[PBE, from the optical spectrum] TaGa3 (space group I4/mmm), wavelength: 633, thickness: 10: Drude plasma frequency = 2.81 eV
[r2SCAN+D4, from the optical spectrum] tetragonal Cd2ZrCl5 (space group I4/m): Drude plasma frequency = 2.21 eV
[r2SCAN+rVV10, from the optical spectrum] tetragonal Zr5Te4 (space group I4/m): Drude plasma frequency = 2.53 eV
[r2SCAN, from the optical spectrum] orthorhombic Sr2TlN (space group Cmcm), wavelength: 633, thickness: 10: Drude plasma frequency = 2.75 eV
[r2SCAN, from the optical spectrum] tetragonal CaAl3Ge (space group I4mm): Drude plasma frequency = 5.48 eV
[PBEsol, from the optical spectrum] cubic LiMgCdSn (space group F-43m), wavelength: 250, thickness: 10: Drude plasma frequency = 6.87 eV
[r2SCAN+rVV10, from the optical spectrum] maslovite (BiPtTe): Drude plasma frequency = 3.89 eV
[r2SCAN, from the optical spectrum] CaPdPb (space group P-62m): Drude plasma frequency = 3.69 eV
[r2SCAN, from the optical spectrum] orthorhombic ScMg2Ga2Al5 (space group Cmmm): Drude plasma frequency = 5.98 eV
[r2SCAN, from the optical spectrum] hexagonal SrPd2Ga (space group P63/mmc): Drude plasma frequency = 5.70 eV
[r2SCAN+rVV10, from the optical spectrum] tetragonal SrZn2Al2 (space group I4/mmm): Drude plasma frequency = 6.04 eV
[r2SCAN, from the optical spectrum] HfMnB4 (space group Cmmm), wavelength: 633, thickness: 10: Drude plasma frequency = 2.66 eV